First-principles data

| compound | system | method | remark | nonlocal dispersion component of E_ads [eV] |
|---|---|---|---|---|
| SiMe3(NMe2) adsorbed on fluorinated rutile SnO2(110), with 4.7 terminal F and 4.7 bridging F per nm² | undissociated, 0.78 molecules/nm² | r2SCAN+rVV10 | the gap nearly closes, so it's sensitive to the cell and method; at best metastable, as a reacted form is lower in r2SCAN+rVV10 | -0.48 |